Computed values

1. FeF3 (Pm-3m): r²SCAN+U largest spin moment within a sphere 4.08 μB [experiment: FeF3 (pyrochlore, Fd-3m): ordered moment = 3.32 μB (for Fe, neutron diffraction)]
2. OsNpCsO6 (Imma): r2SCAN meta-GGA largest spin moment within a sphere 1.04 μB, mean spin splitting in the top 1 eV of filled states 0.049 eV, mean spin splitting in the bottom 1 eV of empty states 0.074 eV, best other order less best altermagnet 0.9 meV per magnetic atom
3. NpPaCs2S4 (P2/m): r²SCAN+rVV10 largest spin moment within a sphere 3.72 μB
4. Al5Mn3 (Cmmm): r2SCAN meta-GGA largest spin moment within a sphere 3.14 μB
5. Mg14CrGa (P-6m2): r2SCAN meta-GGA largest spin moment within a sphere 4.09 μB
6. FeBa3N3 (P63/m): r2SCAN meta-GGA largest spin moment within a sphere 1.56 μB
7. AlInMnTe4 (I-4): r²SCAN+rVV10 largest spin moment within a sphere 4.37 μB
8. Ti2CoO5 (Cmcm): r²SCAN+U largest spin moment within a sphere 2.54 μB